1. Sc2PtAg (space group P4/mmm): hybrid DFT (HSE06) (remark: doubtful: it includes the strain energy of another functional's geometry) ΔEf -0.9 eV/atom
2. Cl6MgSn (space group R-3, No. 148): DFT (PBEsol) ΔEf -1.3 eV/atom
3. CRuTiV (space group P-3m1, No. 164): MACE-MPA-0 (machine-learned potential) ΔEf -0.5 eV/atom
4. Hf3CN2 (space group Immm): RPA@r2SCAN ΔEf -1.6 eV/atom
5. Al2HfIn2V2 (space group Imm2, No. 44): r2SCAN-L ΔEf -0.1 eV/atom
6. OScY3 (space group Pm-3m, No. 221): DFT (PBEsol) ΔEf -1.2 eV/atom
7. As4CdGaInSn (space group I-4, No. 82): PET-MAD-S 1.6 (machine-learned potential) ΔEf -0.3 eV/atom
8. AsGeRh2Y (space group I4mm, No. 107): MACE-MPA-0 (machine-learned potential) ΔEf -0.9 eV/atom